First-principles data

Task: estimate the r2SCAN on HSE06 geometries result for a silver-for-gallium substitution in InGaZnO4 (#10) (Ga and Zn ordered in rows, charge +1, spin 1/2, about Cs symmetry, nucleus: O with 1 Ag at 1.97 Å and 3 In at 2.23 to 2.37 Å, 3.09 Å from the atom with the most spin) (remark: in a test radical the isotropic part was over 25% off the all-electron value).
Answer: Fermi contact hyperfine coupling a_iso of ¹⁷O -3.90 MHz and ¹⁷O dipolar hyperfine coupling T (A∥ = a_iso + 2T) -4.98 MHz

Task: estimate the r2SCAN on HSE06 geometries result for an aluminum-for-hafnium substitution adjacent to the hydrogen interstitial in monoclinic HfO2 (charge -1, spin 1/2, about C1 symmetry, nucleus: O with 4 Hf at 2.13 to 2.24 Å, 3.87 Å from the atom with the most spin) (remark: this charge is never the stable one; in a test radical the isotropic part was over 25% off the all-electron value).
Answer: Fermi contact hyperfine coupling a_iso of ¹⁷O -4.93 MHz and ¹⁷O dipolar hyperfine coupling T (A∥ = a_iso + 2T) -3.62 MHz

Task: estimate the DFT-HSE06 result for a gallium-for-silicon substitution adjacent to the hydrogen interstitial in α-quartz SiO2 (#154) (charge -1, spin 1/2, about C1 symmetry, nucleus: O with 1 Si at 1.58 Å and 1 Ga at 1.84 Å, 1.84 Å from the atom with the most spin) (remark: this charge is never the stable one).
Answer: Fermi contact hyperfine coupling a_iso of ¹⁷O -62.9 MHz, ¹⁷O dipolar hyperfine coupling T (A∥ = a_iso + 2T) -13.1 MHz, ¹⁷O quadrupole coupling constant -3.60 MHz, EFG asymmetry (V_xx − V_yy)/V_zz 0.87, local spin population from Voronoi analysis 0.081 electrons and spin-up minus spin-down s occupation in the atom's PAW sphere 0.007 electrons

Q: What does DD-PBE0 on HSE06 geometries give for interstitial N in α-Al2O3 (R-3c) (charge +2, spin 1/2, about C1 symmetry, nucleus: O with 4 Al at 1.87 to 1.93 Å, 2.28 Å from the atom with the most spin) (remark: a lower, rearranged state exists)?
A: The Fermi contact hyperfine coupling a_iso of ¹⁷O is -11.3 MHz, the ¹⁷O dipolar hyperfine coupling T (A∥ = a_iso + 2T) is -5.92 MHz and the local spin population from Voronoi analysis is 0.030 electrons.

Task: estimate the PBEsol on HSE06 geometries result for a zirconium self-interstitial in baddeleyite (ZrO2) (charge +1, spin 1/2, about C1 symmetry, nucleus: O with 4 Zr at 2.13 to 2.26 Å, 4.7 Å from the atom with the most spin).
Answer: Fermi contact hyperfine coupling a_iso of ¹⁷O -3.63 MHz, ¹⁷O dipolar hyperfine coupling T (A∥ = a_iso + 2T) -1.95 MHz, ¹⁷O quadrupole coupling constant -0.62 MHz and local spin population from Voronoi analysis 0.015 electrons

Task: estimate the DFT-HSE06 result for a fluorine-for-oxygen substitution adjacent to an indium vacancy defect in bixbyite In2O3 (#206) (charge -1, spin 1/2, on the In site with 6 O at a mean 2.19 Å, about C1 symmetry, nucleus: O with 4 In at 2.17 to 2.26 Å, 2.66 Å from the atom with the most spin) (remark: this charge is never the stable one).
Answer: Fermi contact hyperfine coupling a_iso of ¹⁷O -11.8 MHz, ¹⁷O dipolar hyperfine coupling T (A∥ = a_iso + 2T) -11.1 MHz, ¹⁷O quadrupole coupling constant -0.99 MHz, EFG asymmetry (V_xx − V_yy)/V_zz 0.82, local spin population from Voronoi analysis 0.060 electrons and spin-up minus spin-down s occupation in the atom's PAW sphere 0.002 electrons

Q: What does DFT-HSE06 give for a gallium vacancy defect in β-Ga2O3 (#12) (charge -2, spin 1/2, on the Ga site with 4 O at a mean 1.84 Å, about Cs symmetry, nucleus: O with 4 Ga at 1.87 to 2.10 Å, 2.72 Å from the atom with the most spin, mean of 2 alike) (remark: the state is in doubt)?
A: The Fermi contact hyperfine coupling a_iso of ¹⁷O is -4.24 MHz, the ¹⁷O dipolar hyperfine coupling T (A∥ = a_iso + 2T) is -4.94 MHz, the ¹⁷O quadrupole coupling constant is -2.33 MHz, the EFG asymmetry (V_xx − V_yy)/V_zz is 0.33, the local spin population from Voronoi analysis is 0.025 electrons and the spin-up minus spin-down s occupation in the atom's PAW sphere is 0.001 electrons.